Simulation summary

According to RPBE//r2SCAN+rVV10, the reaction Cu* + Cl* + Hacnac(g) → Cu(acnac)* + HCl(g) (acnac = 4-iminopent-2-en-2-olate) at a top Cu atom (originally bonded to 4 Cl) on (001) CuCl$_{2}$ (1.67 nm² cell) (remark: not checked against measurements; a lower magnetic state may exist; its electronic state is in doubt) has a reaction energy of the ligand's uptake of 1.03 eV.
At the CCSD(T) with measured sublimation enthalpies and rev-vdW-DF2's formation energy of the solid level, the reaction Sc(Me-amd)Cp2(g) + SiH4(g) → ScSi(s) + 5/2 CpH(g) + 3/2 HCN(g) + 13/4 H2(g) + 1/4 N2(g) (Me-amd: N,N'-dimethylacetamidinate) shows a reaction enthalpy at 298 K of 5.15 eV.
According to DD-RSH-CAM, Ar at an interstitial site in Mg$_{3}$CdTe$_{4}$ (P-43m) (an ordered alloy) (remark: a lower state may be missing; this method missed its lab check) has an only stable charge of 0.00 e.
According to G0W0@ωB97X-D3(BJ)//ωB97X-D3(BJ), gaseous V(NMe2)2 (name: bis(dimethylamido)vanadium) (remark: not checked against measurements) has a binding energy of occupied level 19 (counted from the highest, with levels of like energy grouped) of 26.9 eV.
According to r2SCAN+rVV10 on r2SCAN geometries, an excess Ni atom in non-crystalline LaAlO$_{3}$ (Fermi level at mid-gap) (remark: not checked against measurements; a learned potential made the glass) has a most stable charge state of 2 e.
At the PBEsol + Kubo-Greenwood level, antisite disorder in Ru2Al3 (I4/mmm) (long-range order parameter 0.50, where 1 is ordered and 0 random, begun with parallel moments, atoms at rest, averaged over directions) (remark: not checked against measurements; a cell changed shape, which a film might not allow; relaxed without spin) shows a residual resistivity of one spin channel alone (spin parallel to the starting moments) of 480 μΩ cm and a residual resistivity of one spin channel alone (spin antiparallel to the starting moments) of 480 μΩ cm.
According to harmonic transition-state theory on RPBE//rev-vdW-DF2, cleavage of CH$_{2}$CHCH$_{2}$* into CH$_{2}$CCH$_{2}$* + H* on a NiSi$_{2}$(111) slab terminated by Si and pre-covered by 5.2 CH$_{3}$ per nm² (1.15 nm² cell) has a log10 of the forward rate constant in s⁻¹ (200 °C) of -2.9, a log10 of the forward rate constant in s⁻¹ (300 °C) of -0.3, a log10 of the forward rate constant in s⁻¹ (400 °C) of 1.5 and a log10 of the backward rate constant in s⁻¹ (300 °C, per site at unit coverages) of 4.5.
At the harmonic transition-state theory on r2SCAN+rVV10//rev-vdW-DF2 level, TaCl dissociation (TaCl* → Ta* + Cl*) on TaSi$_{2}$(10-12), Si terminated, at a Cl precoverage of 5.2 per nm² (1.53 nm² cell) (remark: the same calculation in rev-vdW-DF2 missed its lab check on clean surfaces' barriers; the surface itself rearranges; the barrier may be too high, as the path starts above the reactants' lowest state; the saddle has no imaginary mode on a rigid slab; the layer rearranges into a higher form than its reference, and a lower one may exist; the barrier may be too low, as DFT didn't follow the whole path) shows a log10 of the backward rate constant in s⁻¹ (300 °C, per site at unit coverages) of -4.9.
According to ωB97M-V/C-PCM//B3LYP-D4, the rupture of the Si–N linkage of Si(NHSiH$_{3}$)$_{2}$(OH)–NHSiH$_{3}$ (a molecular model of silicon nitride) by H$_{3}$PO$_{4}$ and H$_{3}$O⁺ acting together in water (3 further explicit waters, etchant at 1 mol/L, its parts already together, a second alternative to the lowest path found, associative path) (remark: this method missed its lab check; ωB97M-V's Si-N barriers are far below those from measured etch rates) has a Gibbs energy barrier at 25 °C (largest rise from the reactants or any minimum reached first) of 53.5 kJ/mol.
At the PBEsol ΔSCF on r2SCAN+rVV10 geometries level, a W atom (bonded to 6 F, and to O of the surface) of intact adsorbed WF6 on F-terminated amorphous HfO$_{2}$ (6.7 F nm⁻²) (coverage 0.84 per nm²) (remark: its lab check passed, but had no case like this; one small patch, and a learned potential made the glass; the surface is metastable, as it has a lower form; its calibration, in a metal, may not carry over; a bond of the surface opens; less sure, as electrons probably drifted into a level that the hole pulls down; functionals disagree widely; less sure for a transition metal in a compound) shows a core-level W 4f7/2 binding energy (from the vacuum level of the adsorbate-free surface, calibrated to one measured line) of 42.29 eV.
At the LAK with a full core hole on r2SCAN geometries level, an O atom (neighbours In at 2.04 Å (which has 5 O), In at 2.10 Å (5 O), In at 2.10 Å (5 O); 3.03 Å from the defect) at an O vacancy (charge +2; the missing O was bonded to 4 In and 1 Zn; nearest metals Zn at 2.3 Å, In at 2.4 Å, In at 2.4 Å, In at 2.5 Å and In at 2.8 Å) in amorphous InZnO_x (In/Zn = 2/1) (1 eV broadening, energy scale calibrated to ZnO's measured peak) (remark: such values missed their lab check; a learned potential made the glass; includes a lasting rearrangement of the glass) shows an onset of the O K-edge absorption (where the cross-section reaches 0.25 Mb) of 530.95 eV, a centroid of the O K-edge absorption (over 528 to 548 eV) of 538.51 eV, a peak energy of the O K-edge absorption (1st of 4 peaks) of 532.3 eV, a peak energy of the O K-edge absorption (2nd of 4 peaks) of 537.5 eV, a peak energy of the O K-edge absorption (3rd of 4 peaks) of 541.5 eV and a peak energy of the O K-edge absorption (4th of 4 peaks) of 545.3 eV.
At the RPBE//rev-vdW-DF2 level, the elementary step MoCl$_{5}$* → MoCl$_{4}$* + Cl* on B-covered Mo(321) with 16.2 preadsorbed B atoms per nm² (1.11 nm² cell) (remark: it may split as it lands; the search may have missed a lower arrangement of the layer) shows an activation barrier from the adsorbed reactant of 0.14 eV.
According to r2SCAN+rVV10, the reaction H2O(g) → O(surface) + H2(g) on diamond(111), with one H on each top C atom, after adsorbing 2.3 O per nm² (0.88 nm² cell) (remark: this method missed its lab check on metals) has a mean reaction energy (from zero up to this coverage) of 0.76 eV.
At the PBEsol on HSE06 geometries level, a pair made of substitutional W on the In site and the In vacancy in c-indium(III) oxide (charge +1, spin 1/2, on the In site with 6 O at a mean 2.18 Å and the In site with 6 O at a mean 2.19 Å, about C1 symmetry, nucleus: In with 6 O at 2.13 to 2.22 Å, 4.15 Å from the atom with the most spin) (remark: this charge is never the stable one) shows a quadrupole coupling eQVzz/h of ¹¹⁵In of 159 MHz and a net spin on the atom (in its Voronoi cell) of 0.001 electrons.
At the PBE0-D3(BJ)//ωB97X-D3(BJ) level, the gas-phase dissociation GaCl2(iPr-amd) → GaCl2 + iPr-amd (iPr-amd: N,N'-diisopropylacetamidinato) (remark: not checked against measurements) shows a bond dissociation energy at 0 K of 4.17 eV.
At the PBEsol on HSE06 geometries level, Al on Ga's site next to Mn on Ga's site in wurtzite GaN (P63mc) (charge -1, spin 5/2, about C1 symmetry, nucleus: Mn with 4 N at 2.07 to 2.08 Å, part of the defect and with the most spin) (remark: not checked against measurements) shows a quadrupole coupling eQVzz/h of ⁵⁵Mn of 2.00 MHz.
At the ωB97M-V/SMD//B3LYP-D4 with no outer waters level, the aqueous [Zn(C$_{2}$H$_{4}$NO$_{2}$)$_{3}$]⁻ ion (distorted octahedral, singlet, ligand bound by 3 amine N and 3 carboxyl O; ligand, in any protonation state: glycinate) shows an intrinsic atomic orbital charge on Zn of 1.52 e, a mean intrinsic atomic orbital charge per glycinate ligand of -0.84 e and an intrinsic atomic orbital charge on the most positive H of 0.328 e.
At the optB86b-vdW on r2SCAN geometries level, vacancy-mediated migration of Pd in trimolybdenum silicide (Pm-3n) (on Mo's site, paired with a vacancy of Mo) (remark: not checked against measurements) shows a solute-vacancy binding energy (positive if they attract) of 1.14 eV.
At the r2SCAN level, interstitial Cu at the perfect screw dislocation in zinc selenide (F-43m) (Burgers vector 1/2⟨110⟩, line along ⟨110⟩, lowest core structure found, one defect per 16.0 Å of line) shows a distance from Cu to its nearest atom (at the core, charge +1) of 2.26 Å, a Löwdin charge of Cu (at the core, charge +1) of 0.47 e, a distance of its best site from the core's centre (charge +1) of 4.2 Å and an excess Voronoi volume of its best site in the clean core (charge +1) of -0.8 %.
According to rev-vdW-DF2//r2SCAN+rVV10, the etch step H(g) → H (on its neighbour Si), with the surface's Si-Si parted (the first reaction of H• near the Si-Si back bond of (*Ge)(*GeCl)(*Si)SiCl) on Si$_{0.5}$Ge$_{0.5}$(100) (2×1) reconstruction with one Cl on each atom of the dimers (1.22 nm² cell) (remark: r2SCAN+rVV10 missed its lab check on barriers; a lower path may exist; another bond may react more easily; one random arrangement of the alloy; semilocal DFT tends to lower or remove radicals' barriers; the saddle may be that of another motion) has an activation barrier (from the adsorbed state) of 0.03 eV, a transition-state energy (relative to the separated reactants) of -0.04 eV, a reverse barrier of 1.08 eV and an overall barrier (largest rise from any state to a later one) of 0.03 eV.
At the LC-ωPBE-D3(BJ)/SMD//B3LYP-D4 level, aqueous Si-O bond cleavage of Si(OH)$_{3}$-OAl(OH)$_{3}$⁻ (Al silicate cluster model) by OH⁻ (3 further explicit waters, etchant at 1 mol/L, associative path) (remark: this method missed its lab check; continuum solvation is poor at so high a charge; the metal has fewer neighbors than in many solids, so may react far more easily than its film; the metal may hold too few waters; forms with a further bridge, which can be much lower, were left out) shows a Gibbs energy barrier at 25 °C (largest rise from the reactants or any minimum reached first) of 73.3 kJ/mol and a log10 of the Eyring rate per bond in s⁻¹ (25 °C, 1 mol/L of etchant) of -0.1.
According to HSE06 (partly with r2SCAN force constants) + T-matrix, substitutional Ta on the Ga site in β-gallium(III) oxide (octahedral Ga site, charge +2) (remark: not checked against measurements; the defect's scattering is probably a little low; a charged defect's resonance can depend on the cell's size) has a lowest resonant phonon-scattering frequency (sharp or broad, from the scattering phase shifts) of 2.3 THz.
At the PBEsol ΔSCF on r2SCAN+rVV10 geometries level, a C atom (bonded to 3 H and N; C-N 1.45 Å; one of 6 alike) of intact adsorbed Hf(NMe2)4 on F-covered AlN(0001) (3 F per 4 topmost Al) (coverage 1.00 per nm²) (remark: its lab check passed, but had no case like this; the slab has an unscreened polarization field; partly dissociated, with a bond stretched by over 18%; the slab's own field lowers the top's lines by roughly 0.55 eV against the substrate's; a bond of the surface opens) shows a core-level C 1s binding energy (from the vacuum level of the adsorbate-free surface, calibrated to one measured line) of 291.29 eV.
At the RPBE//rev-vdW-DF2 level, surface decomposition of SiCl$_{3}$I* to SiCl$_{3}$* + I* on the Si termination of Mo$_{5}$Si$_{3}$(110) (remark: the reactant is unbound in this method, so this means little) shows an activation barrier from the adsorbed reactant of 0.13 eV.
According to harmonic transition-state theory on r2SCAN+rVV10//rev-vdW-DF2, the reaction cyclo[CCCH$_{2}$CHCHCHCHCH$_{2}$]* → cyclo[CCCH$_{2}$CHCHCHCHCH]* + H* on Al/Cu-terminated θ-CuAl$_{2}$(101) (remark: the same calculation in rev-vdW-DF2 missed its lab check on barriers) has a log10 of the forward rate constant in s⁻¹ (200 °C) of 3.7, a log10 of the forward rate constant in s⁻¹ (300 °C) of 5.5, a log10 of the forward rate constant in s⁻¹ (400 °C) of 6.8 and a log10 of the backward rate constant in s⁻¹ (300 °C, per site at unit coverages) of 0.6.
At the r2SCAN+rVV10 level, the reaction Hf-O + NH3 → Hf-NH2 + H-O of one molecule with one Hf-O bond in HfAl$_{2}$O$_{5}$ glass (at one 1.96 Å bond picked for a low product, with the attacked Hf bonded to 6 O, and the leaving O to 2 Hf at an angle of 139° to the bond, in the product) (remark: a learned potential made the glass; other bonds change too) shows a distance from the attacked Hf to the leaving O of 3.94 Å, a distance from the attacked Hf to the molecule's N of 2.18 Å, a distance from the molecule's N to the transferred H of 3.73 Å and a distance from the leaving O to the transferred H of 0.98 Å.
At the PBEsol level, perovskite BaZrO3 with 1 Nb for Zr and 1 N for O in 8 formula units (lowest arrangement found, stress-free, space group P4, pseudocubic axes a ≤ b ≤ c, single domain at 0 K and fixed strain) (remark: not checked against measurements) shows a permittivity between fields of ±1 MV/cm (along b) of 67.6, a polarization induced by 1 MV/cm (along b) of 5.89 μC/cm² and an energy density stored at 1 MV/cm (along b) of 2.92 J/cm³.
At the HSE06 level, an O vacancy (charge +1; the missing O was bonded to 2 Ga and 2 Zn; nearest metals Zn at 1.7 Å, Ga at 1.8 Å, Ga at 2.2 Å, Zn at 2.9 Å and Ga at 3.6 Å) in amorphous Ga-Zn oxide (Ga:Zn = 1:2) (remark: not checked against measurements; a learned potential made the glass) shows an energy relative to the mean of the two neighbouring charge states (positive if this form is never stable) of 1.15 eV.
According to rev-vdW-DF2//r2SCAN+rVV10, the reaction O-H* + As(NMe2)3 → O-As(NMe2)2* + HNMe2 (first ligand exchange) on hydroxylated α-Al$_{2}$O$_{3}$(0001) surface with 15.3 nm⁻² of bridging OH (1.37 nm² cell) (remark: r2SCAN+rVV10 missed its lab check on barriers; includes a rearrangement after desorption) has an overall barrier (largest rise from any state to a later one, desorption included) of 1.04 eV.
According to r2SCAN+rVV10 on rev-vdW-DF2 geometries, an ordered monolayer of the silanetriol C11H26O3Si (O-H* + R-Si(OH)3 → O-Si(OH)2R* + H2O, R = undecyl) on 4H-SiC(0001):OH, with a 1:1 ratio of OH to top-layer Si atoms (4.07 molecules per nm², 1 per cell) (remark: this kind of calculation missed its lab check; on the hexagonally stacked one of this polytype's two terraces; such changes were mostly too negative; the silanes aren't cross-linked; the uncoated slab has two close forms, which differ in work function) has a change in work function on coating (the step in the vacuum level, with no band bending) of 0.77 eV.
At the LAK on r2SCAN geometries level, an O atom (bonded to 3 Ga; 3.01 Å from the defect) at an O vacancy (charge 0; the missing O was bonded to 3 Ga; nearest metals Ga at 1.7 Å, Ga at 2.2 Å, Ga at 2.2 Å, Ga at 3.4 Å and Ga at 3.5 Å) in amorphous InGaO_x (In/Ga = 1/5) (remark: such values missed their lab check; a learned potential made the glass; includes a lasting rearrangement of the glass) shows a quadrupole coupling C_Q of ¹⁷O of 4.31 MHz.
At the harmonic transition-state theory on RPBE//rev-vdW-DF2 level, transfer of C$_{2}$H$_{5}$ from the Zn(Me-amd)(C$_{2}$H$_{5}$) adsorbate onto the Ni(111) surface, leaving Zn(Me-amd)* (Me-amd: N,N'-dimethylacetamidinate) (remark: only an estimate, as no saddle converged) shows a log10 of the forward rate constant in s⁻¹ (200 °C) of 7.4, a log10 of the forward rate constant in s⁻¹ (300 °C) of 8.3, a log10 of the forward rate constant in s⁻¹ (400 °C) of 9.0, a log10 of the backward rate constant in s⁻¹ (300 °C, per site at unit coverages) of 5.3 and a log10 of the reaction probability per collision from the gas (300 °C) of -11.7.